First-principles data

We ran PBEsol on the band of the antisymmetric C-H stretch of CH2 bonded to C and Zn (one mode per cell) at the reacting site after the step O-SiMe3* + ZnEt2 → O-ZnEt* + SiMe3Et (earlier: SiMe3(NMe2) binds at O-H and loses NMe2 as HNMe2) on α-cristobalite SiO2(101) surface with 4.9 single silanol groups per nm² (cell area 1.6 nm²) (remark: the product may have lower forms) and found that its average bond length for the stretching mode is 1.107 angstrom.